Simulation summary

compound; space group; functional; shear modulus of elasticity [GPa]; E [GPa]
Ba15HfZr4Ti12O48; P1; r2SCAN; 81; 201
orthorhombic dinickel germanide (Ni2Ge); Pnma; LDA; 50; 140